First-principles data

WC gives Pt1 V1 (P4/mmm, #123) (+2% biaxial strain in the (001) plane, other dimensions held) a DOS near EF (about ±0.2 eV) of 0.813 states/eV per atom, an average Fermi velocity of 3.952 10⁵ m/s, a strain energy Es of 21.00 meV per atom and an average of the two in-plane principal stresses (tension taken as positive) of 11.08 GPa.
PET-OMat-S (machine-learned potential) gives Al1 Cu1 Mg1 Pt1 (F-43m, #216) a lowest q = 0 optical phonon frequency ν_opt (minus sign if imaginary) of 99.42 cm⁻¹.